compound; system; theory; remark; result
clean (0001) facet of Ru; "reaction Hf(NMe2)4 → Hf(NMe2)3* + NMe2* (Hf(NMe2)4 = tetrakis(dimethylamido)hafnium) at a full inhibitor layer of thiophene (bound by thiophene → C4H4S*; 2.5 per nm²), 1.57 nm² surface unit cell"; r2SCAN+rVV10; not checked against measurements; reaction energy with the products still adsorbed, referenced to the separated reactants -0.39 eV
decomposition of adsorbed BHN(C(CH₃)(NCH₃))(CH₃) to adsorbed BN(C(CH₃)(NCH₃))(CH₃) and adsorbed H over Rh(111); -; r2SCAN+rVV10//rev-vdW-DF2; "not checked against measurements; the slab's lower magnetic state isn't used"; ΔE_rxn (species adsorbed separately) -0.42 eV
reaction Ni(CH3CH(CH2)NCHCHNCH(CH3)CH3)* → Ni* + CH3CH(CH2)NCHCHNCH(CH3)CH3* on Ni-terminated δ-Ni2Si(100) (axes b < a < c); -; optB88-vdW//rev-vdW-DF2; this method puts whole depositions too far uphill; ΔE_rxn (species adsorbed separately) 0.02 eV
dissociation of adsorbed IrF₆ into adsorbed IrF₅ and an adsorbed F atom on Si-terminated IrSi(011) (axes b < a < c); -; rev-vdW-DF2; this method puts whole depositions too far uphill; ΔE_rxn (species adsorbed separately) -2.66 eV
step Al(acac)(CH₃)_ads → Al(CH₃)_ads + acac_ads on the Al/Co-terminated CoAl(110) slab; acac: acetylacetonate; optB88-vdW//rev-vdW-DF2; "this method puts whole depositions too far uphill; the program warned about an electronic state"; ΔE_rxn (species adsorbed separately) 0.60 eV
the reaction SiHF2* → SiF2* + H* on W(110); -; optB88-vdW//rev-vdW-DF2; not checked against measurements; ΔE_rxn (species adsorbed separately) -0.11 eV
OH-terminated amorphous Ta₂O₅ (4.7 OH nm⁻²); "reaction [C2H5O]* + HfCl4 → Cl* + [C2H5O]HfCl3 at a full inhibitor layer of ethanol (bound by EtOH + OH* → C2H5O* + H2O; 4.7 per nm²), 1.27 nm² surface unit cell"; ωB97M-V//r2SCAN+rVV10; "not checked against measurements; one patch of a glass that a learned potential made; the slab has a lower form"; ΔE_rxn (separated reactants → separated products) 0.09 eV
SiCl₃I* → SiCl₃* + I* on the Si-terminated Mo₃Si(110) surface; -; rev-vdW-DF2; "not checked against measurements; an adsorbed state has a lower form, perhaps behind a barrier"; ΔE_rxn (species adsorbed separately) -1.45 eV
amorphous Si3N4 with 4.3 NH2 and 4.3 NH per nm²; "reaction [C5H7O2]* + Ru(C6H6)(chd) → [C5H7O2]Ru(C6H6)* + chd (Ru(C6H6)(chd) = (benzene)(1,3-cyclohexadiene)ruthenium) at a full inhibitor layer of acetylacetone (enol) (bound by Hacac + NH2* → C5H7O2* + NH3; 3.4 per nm²), less one molecule per cell,, 1.16 nm² cell"; HSE06-D3(BJ)//r2SCAN+rVV10; "not checked against measurements; its edge-sharing tetrahedra may be unusually reactive; one patch of a glass that a learned potential made; the slab has a lower form"; ΔE_rxn (separated reactants → separated products) 1.64 eV
CH₃OH* → CH₃O* + H* on Mo(110); -; RPBE//rev-vdW-DF2; not checked against measurements; ΔE_rxn (species adsorbed separately) -1.29 eV
a-SiCN:H with 21 at.% H (modeled as Si₄₆N₃₂C₂₆H₂₈); reaction Si-C + H2O → Si-OH + H-C of one molecule with one Si-C bond, one bond selected for low E_TS, r = 1.92 Å, θ(Si–C–X) = 84°/111°/113°, nearest neighbors of attacked Si: 2 N and 2 C, of leaving C: 1 H and 3 Si; rev-vdW-DF2 on r2SCAN+rVV10 geometries; "the same calculation in r2SCAN+rVV10 missed its lab check on reaction energies; the glass is a bond-switching model; this glass's gap and easiest reactions may be those of defects; counted from a lower form of the glass"; ΔE_rxn (vs. free molecule + empty glass, negative = favourable) -1.41 eV
the reaction Cu(hfac)* + O* → Cu* + CF3C(O)2CHC(CF3)O* on Cu(111); hfac: hexafluoroacetylacetonate; RPBE//rev-vdW-DF2; this method puts whole depositions too far uphill; ΔE_rxn (species adsorbed separately) 1.41 eV